First-principles data

Calculations on ordered Nb₃Te₀.₅S₀.₅ (space group #147) (m/n superlattice, m = 3, n = 3) with r²SCAN+SOC yield a volume of 17 Å3/atom.